Q: What does vdW-DF-cx give for TaNb3C4 (R-3m) (remark: doubtful: it includes the strain energy of another functional's geometry)?
A: The ΔE$_{f}$ is -0.71 eV per atom.